Calculated properties

Formula  Symmetry  System  Theory  Result
Bi₂GeO₅  Cmc2₁, #36  -  r²SCAN  powder d 2.90 pm/V; largest d with pump and harmonic polarised alike 4.36 pm/V; Miller ratio 0.051 pm/V
CeOCl  P4/nmm  -  r²SCAN+U  rms displacement along one axis at 298 K (Ce) 0.075 Å; rms displacement along one axis at 298 K (O) 0.084 Å; rms displacement along one axis at 298 K (Cl) 0.108 Å
phenacite-type Ge₃N₄  -  electron transport  r²SCAN + SOC  Seebeck coefficient at 900 K (doping 1e+18 per cm³) -465 μV/K; Seebeck coefficient at 900 K (doping 1e+19 per cm³) -271 μV/K; Seebeck coefficient at 900 K (doping 1e+20 per cm³) -107 μV/K
MgZrO₃  R3c, #161  -  r²SCAN  highest mode slope 3.3 cm-1/GPa; highest mode Gruneisen parameter 0.71; least Gruneisen parameter of modes from 50 cm-1 0.71; bulk modulus 160 GPa
CuHg2AlS4  I-4  holes  HSE06 + SOC  Seebeck coefficient at 900 K (doping 1e+18 per cm³) 768 μV/K; Seebeck coefficient at 900 K (doping 1e+19 per cm³) 572 μV/K; Seebeck coefficient at 900 K (doping 1e+20 per cm³) 375 μV/K; Seebeck coefficient at 900 K (doping 1e+21 per cm³) 187 μV/K
RbGe3TaO9  P-6c2  -  r²SCAN  highest phonon frequency 991 cm-1; mean phonon frequency 385 cm-1; Debye temperature of the mean phonon frequency 739 K; widest phonon gap 162 cm-1; zero point energy 71.6 meV/atom; isochoric specific heat at 298 K 0.408 J/(g K)
Ca₄NiO₆  R-3c, #167  calculated at 300 K  r²SCAN+U  lattice thermal conductivity (a) 4.8 W/(m K); lattice thermal conductivity (b) 4.8 W/(m K); lattice thermal conductivity (c) 6.2 W/(m K)
SrHf2F10  C2/c  -  r²SCAN  electronic permittivity 2.24; ionic permittivity 5.63; refractive index 1.50; birefringence 0.013; reflectance below the gap 0.039; electronic polarisability 13.2 Å³ per formula unit
W₃MoSe₆S₂  P3m1, #156  -  r²SCAN+rVV10 and r²SCAN  strongest infrared line 290 cm-1; strongest infrared line's intensity 90.1 km/mol; total infrared intensity 170 km/mol; highest polar longitudinal frequency 423 cm-1
Zn2(SeO3)F2  Pnma  -  r²SCAN  hole Frohlich coupling 8.44; mean longitudinal polar phonon 53 meV
Ti₂Pt₂GaSb  I-42d, #122  -  r²SCAN  rms displacement along one axis at 0 K (Ti) 0.040 Å; rms displacement along one axis at 0 K (Pt) 0.029 Å; rms displacement along one axis at 0 K (Ga) 0.040 Å; rms displacement along one axis at 0 K (Sb) 0.032 Å
La2Ti2SiO9  C2/m  holes  r²SCAN + SOC  Seebeck coefficient at 300 K (doping 1e+18 per cm³) 693 μV/K; Seebeck coefficient at 300 K (doping 1e+19 per cm³) 495 μV/K; Seebeck coefficient at 300 K (doping 1e+20 per cm³) 297 μV/K; Seebeck coefficient at 300 K (doping 1e+21 per cm³) 110 μV/K
BaAl2Se4  Cccm  -  r²SCAN and r²SCAN+rVV10  static permittivity 8.0
PbS3  P21/m  -  HSE06  electronic permittivity 10.5; refractive index 3.24; birefringence 0.842; reflectance below the gap 0.279; electronic polarisability 18.5 Å³ per formula unit
La₃ScO₆  R-3, #148  electron transport  r²SCAN + SOC  Seebeck coefficient at 300 K (doping 1e+18 per cm³) -467 μV/K; Seebeck coefficient at 300 K (doping 1e+19 per cm³) -275 μV/K; Seebeck coefficient at 300 K (doping 1e+20 per cm³) -133 μV/K; Seebeck coefficient at 300 K (doping 1e+21 per cm³) -109 μV/K
Sr₆MgRu₂O₁₂  C2/m, #12  -  r²SCAN and HSE06  strongest infrared line 647 cm-1; strongest infrared line's intensity 3286 km/mol; total infrared intensity 20737 km/mol; highest polar longitudinal frequency 800 cm-1